Calculated properties

adsorbate-free Cu(100) surface, ordered monolayer of the thiol C11H24OS (R-SH → RS* + ½ H2, R = 11-hydroxyundecyl), 5.26 molecules/nm², 2 per cell by rev-vdW-DF2 (remark: not checked against measurements; without the metal adatoms that real thiolates bind) → grafting energy per molecule from the vapour onto the ungrafted surface (favourable when negative) -2.37 eV, area-normalised energy of reaction between the uncoated substrate and the vapour (negative when exothermic) -12.5 eV/nm²